Simulation summary

cadmium selenide/Zn0.25Mg0.75Se0.625Te0.375 heterojunction, pseudomorphic on Zn0.125Cd0.875Se(001) by HSE06 with spin–orbit coupling → CBM of Zn0.25Mg0.75Se0.625Te0.375 relative to CdSe 1.20 eV, VBM of CdSe relative to Zn0.25Mg0.75Se0.625Te0.375 0.00418 eV, calculated bandgap of CdSe 1.37 eV, calculated bandgap of Zn0.25Mg0.75Se0.625Te0.375 2.58 eV
HgxCd1−xTe (x = 0.6875)/Hg0.375Cd0.625Se0.625Te0.375 heterojunction, pseudomorphic on CdTe(001) by HSE06 with spin–orbit coupling → CBM of Hg0.375Cd0.625Se0.625Te0.375 relative to Hg0.6875Cd0.3125Te -0.0186 eV, VBM of Hg0.6875Cd0.3125Te relative to Hg0.375Cd0.625Se0.625Te0.375 0.306 eV, calculated bandgap of Hg0.6875Cd0.3125Te 0.105 eV, calculated bandgap of Hg0.375Cd0.625Se0.625Te0.375 0.393 eV
In0.1875Ga0.8125As0.6875Sb0.3125/In0.25Al0.75As0.75Sb0.25 on InP(001) by HSE06 with spin–orbit coupling → CBM of In0.25Al0.75As0.75Sb0.25 relative to In0.1875Ga0.8125As0.6875Sb0.3125 0.635 eV, VBM of In0.1875Ga0.8125As0.6875Sb0.3125 relative to In0.25Al0.75As0.75Sb0.25 0.385 eV, calculated bandgap of In0.1875Ga0.8125As0.6875Sb0.3125 0.569 eV, calculated bandgap of In0.25Al0.75As0.75Sb0.25 1.59 eV
cadmium selenide/Cd0.25Mg0.75Se0.8125Te0.1875 heterojunction, pseudomorphic on Zn0.125Cd0.875Se(001) by HSE06 with spin–orbit coupling → CBM of Cd0.25Mg0.75Se0.8125Te0.1875 relative to CdSe 0.938 eV, VBM of CdSe relative to Cd0.25Mg0.75Se0.8125Te0.1875 0.221 eV, calculated bandgap of CdSe 1.37 eV, calculated bandgap of Cd0.25Mg0.75Se0.8125Te0.1875 2.53 eV